Within RPBE//rev-vdW-DF2, the elementary step SiN(CH3)2* + H* → HN(CH3)2* + Si* on CoSi2(110) with mixed Co/Si termination (remark: the saddle is only one stage's, and another may be higher; DFT didn't follow the whole path) is found to have a barrier height from the separately adsorbed reactants of 0.98 eV. Within rev-vdW-DF2, the reaction Ru(CH2CHCHCH2)(PhEt)* + O* → Ru(CH2CHCHCH)(PhEt)* + OH* on Ru(0001) precovered with 7.5 O per nm² (1.59 nm² cell, PhEt: ethylbenzene) (remark: this method missed its lab check on clean surfaces' barriers; an adsorbate's ring lies on the surface, and has nearly left its metal; an adsorbed state may be short-lived; the barrier may be far too high, as the path may not begin at the reactant's lowest pose) is found to have a barrier height from the separately adsorbed reactants of 1.89 eV. Within rev-vdW-DF2, the reaction Rh(acac)(cod)* + H* → Rh(cod)* + Hacac* on Rh(111) precovered with 5.1 H per nm² (1.57 nm² cell, Hacac: acetylacetone (enol), acac: acetylacetonate, cod: 1,5-cyclooctadiene) (remark: this method missed its lab check on clean surfaces' barriers; a lower path, on which other bonds change too, may exist) is found to have a barrier height from the separately adsorbed reactants of 1.26 eV. Within rev-vdW-DF2, WCl6* + BH2* → WCl5* + BH2Cl* on W(110) (remark: this method missed its lab check; only an estimate, as no saddle converged; further bonds break past the saddle) is found to have a barrier height from the separately adsorbed reactants of 0.04 eV. the reaction CuCl* + H* → Cu* + HCl* on Al/Cu-terminated θ-CuAl2(101) was studied in rev-vdW-DF2 (remark: this method missed its lab check; the saddle is only one stage's, and another may be higher; DFT didn't follow the whole path), where its barrier height from the separately adsorbed reactants equals 1.56 eV. the reaction TiCpCl3* + SiI3* → TiCpCl2* + SiClI3* on Si/Ti-terminated Ti5Si3(0001) was studied in rev-vdW-DF2 (remark: this method missed its lab check; the program warned about an electronic state; the path may rise further; a much lower path may exist; only an estimate, as no saddle converged; further bonds break past the saddle), where its barrier height from the separately adsorbed reactants equals 1.92 eV. Within r²SCAN+rVV10//rev-vdW-DF2, HfBr4* + SiCl3* → HfBr3* + SiBrCl3* over Si-terminated HfSi(210), with the axes ordered b < c < a (remark: the same calculation in rev-vdW-DF2 missed its lab check; only an estimate, as no saddle converged; the top lies below the separated reactants or products) is found to have a barrier height from the separately adsorbed reactants of 1.93 eV. the reaction MoCp2Cl2* + BH2* → MoCp2Cl* + BH2Cl* on Mo(110) was studied in RPBE//rev-vdW-DF2 (remark: further bonds break past the saddle), where its barrier height from the separately adsorbed reactants equals 1.05 eV. the step MoI4* + Si* → MoI3* + SiI* on Si-terminated tetragonal MoSi2(112) at a pre-existing Si coverage of 16.9 per nm² (slab cell with a surface area of 1.24 nm²) was studied in rev-vdW-DF2 (remark: this method missed its lab check on clean surfaces' barriers; the surface itself rearranges; the layer rearranges into a lower form than its reference; the layer has a lower arrangement that the search missed; the barrier may be too high, as the path starts above the reactants' lowest state), where its barrier height from the separately adsorbed reactants equals 1.19 eV. Al(CH3)3* + ZrI4* → Al(CH3)3I* + ZrI3* on the Al-terminated D023 ZrAl3(110) surface was studied in RPBE//rev-vdW-DF2 (remark: close to its periodic image, so may depend on the cell's size; the path's real top is probably higher; only an estimate, as no saddle converged), where its barrier height from the separately adsorbed reactants equals 2.03 eV. Within r²SCAN+rVV10//rev-vdW-DF2, the reaction CH3OH* + F* → CH3O* + HF* on Ir(211) precovered with 12.8 F per nm² (slab cell with a surface area of 1.09 nm²) (remark: the same calculation in rev-vdW-DF2 missed its lab check on clean surfaces' barriers; the layer rearranges into a higher form than its reference, and a lower one may exist) is found to have a barrier height from the separately adsorbed reactants of 0.01 eV. the reaction HfNF* + H* → HfN* + HF* on Hf/N-terminated HfN(100) was studied in r²SCAN+rVV10//rev-vdW-DF2 (remark: the same calculation in rev-vdW-DF2 missed its lab check; freeing the products takes more than this barrier; a lower minimum lies just before the saddle; only an estimate, as no saddle converged; a reactant or product has no intact minimum), where its barrier height from the separately adsorbed reactants equals 3.09 eV. Within r²SCAN+rVV10//rev-vdW-DF2, the reaction IrCl3* + H* → IrCl2* + HCl* on Si-terminated IrSi(011) (axes b < a < c) precovered with 12.7 H per nm² (slab cell with a surface area of 1.57 nm²) (remark: the same calculation in rev-vdW-DF2 missed its lab check on clean surfaces' barriers; it may split as it lands; the layer rearranges into a higher form than its reference, and a lower one may exist; a lower path may have been missed) is found to have a barrier height from the separately adsorbed reactants of 1.28 eV. Within rev-vdW-DF2, the reaction RuF5* + H* → RuF4* + HF* on Al-terminated RuAl(100) precovered with 14.9 H per nm² (1.07 nm² cell) (remark: this method missed its lab check on clean surfaces' barriers; the layer rearranges into a higher form than its reference, and a lower one may exist; only an estimate, as no saddle converged) is found to have a barrier height from the separately adsorbed reactants of 2.80 eV. the reaction Al(CH3CH(CH2)CH3)2* + Ti(N(CH3)2)2Cl2* → Al(CH3CH(CH2)CH3)2Cl* + Ti(N(CH3)2)2Cl* on Al-terminated Al3Ti(110) was studied in rev-vdW-DF2 (remark: this method missed its lab check; close to its periodic image, so may depend on the cell's size; only an estimate, as no saddle converged), where its barrier height from the separately adsorbed reactants equals 0.74 eV. Within optB88-vdW//rev-vdW-DF2, the reaction Ni(tmeda)(C2H5)Cl* + H* → Ni(tmeda)Cl* + C2H6* on Al-terminated Ni2Al3(10-11) (tmeda: tetramethylethylenediamine) (remark: the same calculation in rev-vdW-DF2 missed its lab check; a bond is so stretched that an adsorbate may be little more than its pieces; a pose with a barely broken bond is lower) is found to have a barrier height from the separately adsorbed reactants of 1.60 eV.